Formula & Symmetry & System & Method & Remark & Formation energy [eV] \\
\hline
AuSn5Sb4 & I4/mmm & neutral Sn interstitial, 30-atom cell, from the pure elements & DFT-PBEsol & doubtful: a reported test of magnetic order or of stability may not show what is said of it & 0.18 \\
RbTaSBr$_{4}$ & C2, #5 & $\mathrm{O_{i}}^{×}$ center, 28-atom cell, from the pure elements & DFT (LDA) & doubtful: it includes the strain energy of another functional's geometry & -1.94 \\
Mo3Co2PtAl2 & Pm & neutral Al-on-Pt antisite, 32-atom cell, from the pure elements & hybrid DFT (HSE06) & doubtful: it includes the strain energy of another functional's geometry & -4.77 \\
Ca$_{2}$Pd$_{4}$ZnSb$_{3}$ & P$\bar{4}$m2, #115 & $\mathrm{V_{Sb}}^{×}$ center (4-fold site), 30-atom cell, from the pure elements & AM05 & doubtful: it includes the strain energy of another functional's geometry & 1.77 \\